1. orthorhombic HfZr3Si4 (space group Pmma, #51), keeping the HfTi3Si4 lattice: DFT-PBE electronic density of states near the Fermi level (within about 0.4 eV) 0.387 states/eV per atom